Calculated properties

Formula; Symmetry; Case; Functional; Calculated direct band gap [eV]
CdZnSc4O8; F-43m; on the lattice of CdZnIn4O8; PBEsol; 2.672
ordered SnS0.5Se1.5; Pm, monoclinic; -; optB86b-vdW; 0.674